Task: estimate the r2SCAN result for an In atom (bonded to 5 O; 2.95 Å from the defect) at an O vacancy holding two H (charge 0; as one H on metal and a hydroxyl; the missing O was bonded to 3 In; nearest metals In at 2.0 Å, In at 2.1 Å, In at 2.3 Å, Zn at 3.0 Å and Zn at 3.2 Å) in InGaZnO$_4$ in the amorphous phase (remark: such values missed their lab check, which had only other elements; a learned potential made the glass; it may ionize in a larger cell; includes a lasting rearrangement of the glass).
Answer: quadrupole coupling C_Q of ¹¹⁵In -262 MHz and field-gradient asymmetry η 0.68